Computed values

r²SCAN+rVV10 gives Sr3TeSe2 (space group P-3m1) a shear modulus of 28 GPa and a Young's modulus of 69 GPa. r²SCAN+rVV10 predicts that CaPbAl4Si4O16 (space group P-3) has a shear modulus of 46 GPa and a Young's modulus of 120 GPa. r²SCAN+U+rVV10 gives Mn2O5Se (space group P-1) a shear modulus of 34 GPa and a Young's modulus of 84 GPa. r²SCAN+U+rVV10 predicts that Sr3CuNb2O9 (space group C2/m) has a shear modulus of 69 GPa and a Young's modulus of 180 GPa.